unsupported 6-cation-layer ZrO2 (101) slab cleaved from the tetragonal P42/nmc phase, a × b × c = 3.6 × 3.6 × 5.2 Å for indexing, unterminated, 1 Sn_Zr in a 45 Å² surface cell, dopants in the surface-most cation layer by PBEsol on r2SCAN+rVV10 geometries (remark: not checked against measurements) → solution energy (taking up rutile SnO2 and giving off monoclinic ZrO2) 0.199 eV per Sn, dopant-induced shift in the vacuum-level step ΔE_vac (dopant side minus far side) -0.01 eV